Simulation summary

crystal; case; functional; remark; net charge on Zr from ground-state IAO population analysis [e]
Hf₀.₅Zr₀.₅O₂ on SiO₂/Si(001); "Zr atom (bonded to 6 O at 2.04 to 2.32 Å; 2.3 Å from the defect's centre; 3.0 Å into the amorphous Hf0.5Zr0.5O2 from the SiO2/Hf0.5Zr0.5O2 interface nearest the channel's lower face) at an O vacancy (charge 0; 2.8 Å into the amorphous Hf0.5Zr0.5O2 from the SiO2/Hf0.5Zr0.5O2 interface nearest the channel's lower face) in a stack"; HSE06; one small model of the interface; 1.44